1. CdSb (P63mc): HSEsol calculated band gap 0.00 eV [measured: CdSb (Pbca): band gap = 0.5 eV]